DFT results

two-layer MoSSe stack with atomic planes Se, Mo, S, S, Mo, Se from bottom to top, under interlayer sliding from AbA BcB into AbA CaC stacking, compressed along the stacking direction at 8 GPa, stacking written bottom first, anions in caps; LDA (remark: not checked against measurements); monolayer C11^2D: 135.2 N/m; monolayer C12^2D: 29.4 N/m
two parallel WSi₂N₄ layers sliding from AbBcBbA BcCaCcB to AbBcBbA CaAbAaC registry, compressed along the stacking direction at 1 GPa, stacking written bottom first, anions in caps; r²SCAN+rVV10 (remark: not checked against measurements); monolayer C11^2D: 601.3 N/m; monolayer C12^2D: 168.4 N/m
bilayer of SnSSe (S-Sn-Se from the bottom) on SnSSe (Se-Sn-S from the bottom) sliding from AcB CaB to AcB AbC stacking, bottom-up stacking notation, uppercase anions; LDA (remark: not checked against measurements); monolayer C11^2D: 72.2 N/m; monolayer C12^2D: 17.8 N/m